Simulation summary

According to r²SCAN with HSE06 band edges, a H interstitial defect (Hᵢ) in tetragonal calcium tungstate in I4₁/a (remark: further charges may be stable) has a zero phonon line (hole capture at charge -1) of 4.14 eV, a relaxation energy (hole capture at charge -1) of 2.38 eV, an emission peak if radiative (hole capture at charge -1) of 1.76 eV and an emission width at 300 K (hole capture at charge -1) of 0.98 eV. At the r²SCAN+rVV10 with HSE06 band edges level, O at the Se position (O_Se) in tetragonal barium triselenide in P4̄2₁m (site 4e at 0.19 0.69 0.48) shows a transition level above valence band (+1/0) of 0.33 eV, a transition level below conduction band (+1/0) of 1.58 eV, a transition level above valence band (0/-2) of 1.68 eV and a transition level below conduction band (0/-2) of 0.24 eV. According to HSE06, the (011) orthorhombic thallium tetrathiophosphate surface in Pnma (terminated by S over Tl, from the bulk band edges) has an ionization energy of 5.70 eV. At the r2SCAN level, the (100) cubic V₃Sn surface in Pm3̄n (terminated by V over V₂Sn and, on the other side, terminated by V₂Sn over V) shows a mean surface energy of 1.95 J/m² and a mean tensile surface stress averaged over directions of 1.3 N/m. At the r2SCAN level, the (100) orthorhombic CaLa₃O₄Se₃ surface in Amm2 (terminated by a half-occupied layer of LaOSe over LaO) shows a surface energy of 0.68 J/m². According to r²SCAN+rVV10, the (110) surface of CaSnP in P4/nmm (ending in CaSnP over CaSnP) has a work function of 3.87 eV. At the HSE06 level, a vacant Ti site (Va_Ti) in orthorhombic barium tetratitanate in Pmmn (site 4e at 0.25 0.54 0.69) shows a transition level above valence band (+2/+1) of 0.27 eV, a transition level below conduction band (+2/+1) of 4.20 eV, a transition level above valence band (+1/0) of 1.32 eV, a transition level below conduction band (+1/0) of 3.14 eV, a transition level above valence band (0/-1) of 1.91 eV and a transition level below conduction band (0/-1) of 2.55 eV. At the r²SCAN with HSE06 band edges level, C on N's site in Sr2NbN3 in C2/c (site 4e at 0 0.59 0.25) shows a unpaired electrons (charge +2) of 1, a unpaired electrons (charge +1) of 0.00 and a unpaired electrons (charge -1) of 0.00. According to HSE06, orthorhombic dichromium pentoxide in Cmcm has a calculated layer band gap of 3.16 eV. According to r2SCAN, the (010) monoclinic LaCF surface in C2/m (terminated by LaCF over LaCF) has a work function of 1.89 eV. At the r2SCAN level, the (011) surface of CuGaO2 in Pna21 (ending in Cu over O and, on the other side, ending in O over Ga and O) shows a mean surface energy of 1.01 J/m² and a mean tensile surface stress averaged over directions of -1.7 N/m. According to HSE06, a vacant As site (Va_As) in chalcopyrite In₀.₅Al₀.₅As (remark: further charges may be stable) has a transition level above valence band (+3/+1) of 0.10 eV, a transition level below conduction band (+3/+1) of 1.54 eV, a transition level above valence band (+1/-1) of 1.25 eV and a transition level below conduction band (+1/-1) of 0.39 eV.